Pd<sub>4</sub>Sb [I4/m]
functional: r2SCAN meta-GGA
computed bandgap energy: 0.00 eV

LaCuOSe [P4/nmm], (102) surface
functional: the study of adsorption in HSE06 (starting from r²SCAN+rVV10's structures)
CO adsorption energy (HSE06): -0.45 eV

Mg3Cd [P63/mmc]
functional: r2SCAN meta-GGA
D<sub>calc</sub>: 3.60 g/cm^3
formation energy with respect to competing phases: -8 meV/atom
E<sub>coh</sub>: 1.63 eV/atom
DOS(E<sub>F</sub>): 0.28 per eV per atom

CuY<sub>2</sub>O<sub>2</sub>I<sub>3</sub> [P4/nmm], (001) face
functional: r²SCAN+rVV10
ionisation energy: 4.92 eV